formula & case & method & remark & log10 of the rate in s⁻¹ at which a free site reacts over the barrier with the gas at 1 Torr, 25 °C & log10 of the rate in s⁻¹ at which a free site reacts over the barrier with the gas at 1 Torr, 250 °C & log10 of the rate in s⁻¹ at which a free site reacts over the barrier with the gas at 1 Torr, 600 °C \\
\hline
Si(111) whose top-layer Si atoms each carry one H & etch step (*Si)3SiH + HF(g) → (*Si)2SiHF + *SiH (HF breaking the Si-Si back bond), 1.15 nm² surface cell & transition-state theory on RPBE//r2SCAN+rVV10 & r2SCAN+rVV10 missed its lab check on barriers & -28.8 & -15.0 & -7.6 \\